[r2SCAN molecular dynamics] InGaZnO4 (IGZO), oxygen recoil atom, layered Ga/Zn-ordered phase, axes b < a < c, first shell 3 In and 1 Zn, N = 182, 0 K, initial velocity ~3° off [-100], 30° from the nearest neighbour bond, In atom 1.9 Å along the track at 1.1 Å impact parameter: farthest excursion of the struck atom (after a recoil of 11.9 eV) = 1.74 Å, farthest excursion of the struck atom (after a recoil of 14.3 eV) = 2.93 Å
[r2SCAN molecular dynamics] BN (boron nitride), boron recoil atom, hexagonal BN structure, bonded to 3 N, 192-atom cell at 0 K, at r2SCAN+rVV10's lattice, kicked about 3° off [11-20], 33° from pointing at a bonded neighbour, on a line that passes 0.1 Å from the B atom 2.5 Å ahead: farthest excursion of the struck atom (after a recoil of 35.7 eV) = 1.90 Å, farthest excursion of the struck atom (after a recoil of 42.8 eV) = 1.97 Å, farthest excursion of the struck atom (after a recoil of 51.4 eV) = 2.05 Å, farthest excursion of the struck atom (after a recoil of 61.6 eV) = 2.12 Å, farthest excursion of the struck atom (after a recoil of 74 eV) = 2.20 Å, farthest excursion of the struck atom (after a recoil of 81 eV) = 2.25 Å
[r2SCAN molecular dynamics] HfO2 (hafnia), oxygen recoil atom, m-phase (baddeleyite), a < b < c, β = 99°, 4 hafnium neighbours, supercell of 192 atoms at 0 K, launched along [1 0.58 -0.25], 31° from pointing at a bonded neighbour, closest approach of the path line 1.0 Å to the O atom 2.8 Å ahead: farthest excursion of the struck atom (after a recoil of 35.7 eV) = 4.52 Å
[r2SCAN molecular dynamics] Al2O3 (aluminum oxide), aluminum recoil atom, corundum-type, 190-atom simulation cell at 0 K, primary knock-on atom bonded to 6 O, launched ~3° off [000-1] and 61° off the vector to a bonded neighbour, aimed to miss the Al atom 3.8 Å ahead by 0.2 Å: farthest excursion of the struck atom (after a recoil of 14.3 eV) = 2.29 Å, farthest excursion of the struck atom (after a recoil of 15.7 eV) = 2.34 Å, farthest excursion of the struck atom (after a recoil of 17.2 eV) = 2.38 Å, farthest excursion of the struck atom (after a recoil of 20.6 eV) = 2.47 Å, farthest excursion of the struck atom (after a recoil of 24.8 eV) = 2.57 Å, farthest excursion of the struck atom (after a recoil of 29.7 eV) = 2.67 Å